Computed values

formula & symmetry & case & method & remark & result \\
\hline
CaLaGa$_{3}$S$_{7}$ & P2$_{1}$, no. 4 & $\mathrm{Si_{Ga}}$, at (0.45, 0.5, 0.9) on Wyckoff site 2a, growth optimized to form this defect & r2SCAN with HSE06 band edges & - & formation energy with the Fermi level at midgap 0.14 eV \\
HfTeO$_{5}$ & C2/c, no. 15 & (1 1 -2) surface, terminated by 2 O, with O beneath, from the bulk band edges & DFT (r2SCAN) & - & electron affinity 4.82 eV \\
Sr$_{6}$CaZr(BO$_{3}$)$_{6}$ & R-3, no. 148 & $\mathrm{Li_{Sr}}$ & r2SCAN with HSE06 band edges & further charges may be stable & unpaired-electron count n$_{unp}$ at a net charge of 0 1; unpaired-electron count n$_{unp}$ at a net charge of -1 0.00 \\
fluorite CaF$_{2}$ & - & $\mathrm{V_{F}}$-$\mathrm{La_{Ca}}$ associate & hybrid DFT (HSE06) & La_Ca–v_F(+2) is lower with its parts further apart & pair binding energy (Fermi level at the host's own trapped hole's level, isolated defects minus complex) -0.88 eV; pair binding energy (Fermi level in the middle of the gap, isolated defects minus complex) -0.88 eV \\
orthorhombic MgGeN$_{2}$ & - & $\mathrm{C_{N}}$, crystallographic site 4a located at 0.1, 0.14, 0.41 & r2SCAN with HSE06 band edges & - & unpaired-electron count n$_{unp}$ at a net charge of +1 2; unpaired-electron count n$_{unp}$ at a net charge of 0 1; unpaired-electron count n$_{unp}$ at a net charge of -1 0.00 \\
ordered InAs$_{0.25}$P$_{0.75}$ & P-43m, no. 215 & (1 0 0) surface, terminated by half a plane of AsP, with 2 In beneath & r2SCAN+rVV10 & - & azimuthally averaged tensile surface stress 1.2 N/m \\
NaHoSe2 & R-3m & (0001) surface, ending in half a plane of Na over Se & r2SCAN+rVV10 & - & surface energy 0.62 J/m² \\
Fe$_{0.5}$W$_{0.5}$ & Im-3m, no. 229 & configurationally random alloy & DFT (r2SCAN) & - & cell volume per atom 13.9 Å^3/atom \\
Ag$_{3}$FeF$_{8}$ & P1, no. 1 & (0 1 0) surface, terminated by 2 F, with 2 Ag beneath, from the bulk band edges & DFT (r2SCAN) & - & electron affinity 6.60 eV \\
ErHg3 & P63/mmc & (0001) surface, ending in ErHg3 over ErHg3 & DFT (r2SCAN) & - & surface energy 0.73 J/m² \\
antifluorite potassium chloroplatinate & - & Cl vacancy defect (VCl) & hybrid DFT (HSE06) & - & charge-state transition level (+1/0) referenced to the VBM 1.09 eV; charge-state transition level (+1/0) under the CBM 1.98 eV; charge-state transition level (0/−1) referenced to the VBM 2.88 eV; charge-state transition level (0/−1) under the CBM 0.19 eV \\
ordered Mg$_{0.5}$Cd$_{0.5}$Te$_{0.5}$Se$_{0.5}$ & R3m, no. 160 & (10-14) surface, Cd-terminated, with Te beneath and, on the other side, Mg-terminated, with Se beneath & r2SCAN+rVV10 & - & avg. surface energy γ$_{s}$ 0.58 J/m²; mean tensile surface stress averaged over in-plane directions 0.6 N/m \\
anti-CdCl2-type Cs2O & R-3m & F on O's site, in the growth that favours it most & r2SCAN+rVV10 with HSE06 band edges & - & formation energy with the Fermi level at midgap -0.55 eV \\
Li2Ti6O13 & C2/m & interstitial O & r2SCAN with HSE06 band edges & - & charge-state transition level (+1/0) referenced to the VBM 1.59 eV; charge-state transition level (+1/0) under the CBM 3.04 eV; charge-state transition level (0/−2) referenced to the VBM 2.44 eV; charge-state transition level (0/−2) under the CBM 2.19 eV \\
BaPd(SO4)2 & C2/m & K on Ba's site & r2SCAN with HSE06 band edges & further charges may be stable & unpaired-electron count n$_{unp}$ at a net charge of 0 1; unpaired-electron count n$_{unp}$ at a net charge of -1 0.00 \\
CaFe2O4-type SrY$_{2}$O$_{4}$ & - & $\mathrm{Y_{Sr}}$ & DD-RSH-CAM & further charges may be stable & zero-phonon line energy E$_{ZPL}$ for capture of a hole by the defect with charge 0 6.07 eV; Franck-Condon shift d$_{FC}$ for capture of a hole by a center of charge 0 1.30 eV; mean phonon energy ħω for hole capture at q = 0 53 meV; lower limit of the Huang-Rhys parameter for hole capture at q = 0 24.7; classical barrier ΔE$_{b}$ for non-radiative hole capture in the 0 charge state 4.38 eV; photoluminescence peak energy for radiative recombination of a valence-band hole with the defect in charge state 0 4.77 eV \\
Nb$_{0.143}$Sn$_{0.857}$Se$_{2}$ & P-3m1, no. 164 & configurationally random alloy & r2SCAN+rVV10 & - & ΔE$_{mix}$ 20.1 meV/atom; interaction parameter of mixing Ω$_{mix}$ 0.491 eV per shared site; net spin magnetic moment per atom 0.02 μB per atom; ρ 5.78 g/cc; V/V$_{Vegard}$ − 1 1.7 % \\
ordered Ba$_{1.5}$Ca$_{0.5}$Sn & Ibam, no. 72 & (0 1 0) surface, Ba-terminated, with Sn beneath & DFT (r2SCAN) & - & Δz of surface Ba (positive away from the slab center) -0.11 angstrom \\
MgSnN2 & Pna21 & (010) surface, ending in MgSnN2 over MgSnN2, pattern: 2 of 2 that end so & DFT (r2SCAN) & - & lowest empty surface level below the bottom of the conduction band 0.10 eV; azimuthally averaged tensile surface stress -0.5 N/m \\
Ta$_{4}$Co$_{5}$As$_{5}$ & I-4, no. 82 & $\mathrm{Ge_{As}}$, Wyckoff site 8g, x = 0.09, y = 0.21, z = 0.75 & r2SCAN with HSE06 band edges & - & 300 K emission peak width (FWHM) for capture of a CBM electron by the 0 charge state 0.32 eV \\
DyCoIn$_{5}$ & P4/mmm, no. 123 & (1 1 2) surface, terminated by 2 In, with DyCoIn beneath & DFT (r2SCAN) & - & surface energy 0.90 J/m² \\
CsBF4 & Pnma & F vacancy, site 4c at 0.4 0.25 0.84 & DD-RSH-CAM & - & charge-state transition level (+1/0) referenced to the VBM 10.99 eV; charge-state transition level (+1/0) under the CBM 3.93 eV; charge-state transition level (0/−1) referenced to the VBM 12.73 eV; charge-state transition level (0/−1) under the CBM 2.19 eV \\
HgTe & P3$_{2}$21, no. 154 & $\mathrm{Hg_{i}}$ & r2SCAN+rVV10 with HSE06 band edges & further charges may be stable & charge-state transition level (+2/+1) referenced to the VBM 0.94 eV; charge-state transition level (+2/+1) under the CBM 0.02 eV; charge-state transition level (+1/0) referenced to the VBM 0.95 eV; charge-state transition level (+1/0) under the CBM 0.00 eV \\
ScCrF6 & Fm-3m & (111) surface, ending in half a plane of Cr over 3 F & r2SCAN+U & - & surface energy 0.95 J/m² \\